At the DD-PBE0 on HSE06 geometries level, the hafnium-hafnium pair (HfGe–HfGe) in alpha-quartz GeO2 [P3121] (charge +1, spin 1/2, about C1 symmetry, nucleus: Ge with 4 O at 1.72 to 1.75 Å, 3.68 Å from the atom with the most spin) (remark: a lower, rearranged state exists; the sign means little, as η is near 1) shows a ⁷³Ge quadrupolar coupling constant of 18.4 MHz.